Simulation summary

Sc2Ir3Rh3B4 (P2/m, no. 10), Fe_Ir (site 1 of 2), 1 of 6 replaced by r2SCAN+rVV10 => energy of substitution 0.75 eV
Pd2Ge (P31m, no. 157), Mn_Ge (site 1 of 2), 1 of 9 replaced by DFT (LDA) (remark: doubtful: it includes the strain energy of another functional's geometry) => energy of substitution 2.63 eV
Fe3Si (Fm-3m), Pb substituting for Fe (next to 4 Fe and 4 Si), 1 in 24 by MACE-MPA-0 (machine-learned potential) => energy of substitution 4.29 eV
MgLaRu (P31m), Ni substituting for Ru (next to 3 La and 6 Mg), 1 in 9 by DFT-r2SCAN => energy of substitution -0.63 eV
Ca2PdNi3As4 (P-4m2, no. 115), In_Pd, 1 of 4 replaced by mBEEF (remark: doubtful: it includes the strain energy of another functional's geometry) => energy of substitution 1.44 eV
Sc4BiTe2Se (P2/m, no. 10), I_Se, 1 of 4 replaced by DFT-PBEsol => energy of substitution 1.77 eV
InNiO3 (R3c, no. 161), Sn_Ni, 1 of 8 replaced by DFT-r2SCAN (remark: doubtful: it includes the strain energy of another functional's geometry) => energy of substitution -2.53 eV
Mo3VS6Se2 (P-6m2, no. 187), Cl_S (site 2 of 3), 1 of 18 replaced by optPBE-vdW (remark: doubtful: it includes the strain energy of another functional's geometry) => energy of substitution 1.05 eV
double perovskite Ca2OsInO6, Al_In, 1 of 4 replaced by DFT-r2SCAN (remark: not the ground state; doubtful: two programs disagree under PBEsol) => energy of substitution -3.14 eV
A15 V3Ge (Pm-3n, no. 223), As_Ge, 1 of 8 replaced by BEEF-vdW => energy of substitution -0.47 eV
Fe4Pt4Ni5 (P-1, no. 2), Co_Ni (next to 4 Fe and 8 Ni), 1 of 10 replaced by PET-OMat-S (machine-learned potential) => energy of substitution 0.05 eV
TiPd9Al2 (P4/mmm, no. 123), Pt_Pd (site 3 of 4), 1 of 36 replaced by DFT-PBEsol => energy of substitution -0.11 eV